Q: What does r²SCAN+SOC give for electron transport in sulvanite (Cu₃VS₄) (remark: The undoped crystal's own electrons and holes change the coefficient by 10 μV/K or more up to 10¹⁹ per cm³ at 900 K, and the second set's often at heavier doping and lower temperature too. Those values hang on the gap, and on giving electrons and holes the same relaxation time. r2SCAN usually makes a gap too narrow. HSE06 gives these bands a gap of 2.01 eV)?
A: The Seebeck coefficient α for a doping density of 1e+18/cm³ at 600 K is -773 μV K⁻¹, the Seebeck coefficient α for a doping density of 1e+19/cm³ at 600 K is -574 μV K⁻¹, the Seebeck coefficient α for a doping density of 1e+20/cm³ at 600 K is -377 μV K⁻¹ and the Seebeck coefficient α for a doping density of 1e+21/cm³ at 600 K is -188 μV K⁻¹.

Q: What does r²SCAN+SOC give for hole transport in Cu3 Sb4 Y3 (I-43d) (remark: The undoped crystal's own electrons and holes change the coefficient by 10 μV/K or more up to 10¹⁹ per cm³ at 600 K and up to 10²⁰ at 900 K, and the second set's often at heavier doping and lower temperature too. Those values, of which some even have their sign reversed, hang on the gap, and on giving electrons and holes the same relaxation time. r2SCAN usually makes a gap too narrow. HSE06 gives these bands a gap of 0.51 eV)?
A: The Seebeck coefficient α for a doping density of 1e+18/cm³ at 600 K is -83 μV K⁻¹, the Seebeck coefficient α for a doping density of 1e+19/cm³ at 600 K is 320 μV K⁻¹, the Seebeck coefficient α for a doping density of 1e+20/cm³ at 600 K is 254 μV K⁻¹ and the Seebeck coefficient α for a doping density of 1e+21/cm³ at 600 K is 90 μV K⁻¹.